rev-vdW-DF2 with spin-orbit coupling run on 2 QL α-In2Se3 film (AcBbA BcCaB from bottom to top, four-coordinate sides face to face), P = 4 GPa along the layer normal, ABC notation starting at the bottom, uppercase for anion sites (remark: not checked against measurements; a layer's own planes slip at some shifts, so it may keep its form only by symmetry) finished: mean electrostatic potential at the upper layer's atoms minus the lower's = -14.9 mV